formula & symmetry & theory & remark & result \\
\hline
Sc3Zn2Al4 & C2/m & r2SCAN & metallic, and in good metals electrons carry most of the heat & K/μ 1.21; longitudinal sound velocity 6.93 km s⁻¹; shear-wave speed cs 4.34 km s⁻¹; average elastic wave velocity vm 4.78 km s⁻¹; T_Debye 544 K; theoretical minimum κL 1.3 W/(m K) \\
La2Ir4ZnAs3 & P-4m2 & r2SCAN & - & N(EF) 0.41 per eV per atom \\
SrCa2BN3 & P4/mmm & r2SCAN & - & formation energy from the elements -1.17 eV/atom \\
C17H12ClNO & P-1 & HSE06 & - & calculated Eg 3.32 eV \\
ZrVSi & P4/nmm & r2SCAN & - & average Bader volume of Zr 15.3 Å3; average Bader volume of V 12.1 Å3; average Bader volume of Si 21.5 Å3 \\
Ba8MgIn2 & Immm & r2SCAN & - & N_5d(EF) of Ba in states/(eV·Ba atom) 0.60; N_5s(EF) of In in states/(eV·In atom) 0.015; N_5p(EF) of In in states/(eV·In atom) 0.40 \\
BaAuBi & P6_3/mmc & r2SCAN+rVV10 & - & ωp 1.21 eV; vF,rms 6.51 ×10⁵ m/s; product of resistivity and mean free path 239 ×10⁻¹⁶ Ω m²; min. plasma freq. 0.53 eV; maximum Drude plasma frequency 1.43 eV; resistivity scaling figure of merit ρλ for the best axis 176 ×10⁻¹⁶ Ω m² \\
Y2TiPt9 & P4/mmm & r2SCAN & - & spectral reflectance R(λ) at 450 nm 63 %; spectral reflectance R(λ) at 550 nm 59 %; spectral reflectance R(λ) at 633 nm 58 %; spectral reflectance R(λ) at 650 nm 58 % \\